First-principles data

- ordered Rb0.5K0.5ZnP (No. 164): HSE06 formation energy from the elements -0.5 eV/atom
- Ge3SeTe2 (No. 156): LDA minimum optical phonon frequency ω_min at the Γ point (imaginary modes negative) 65.08 cm^-1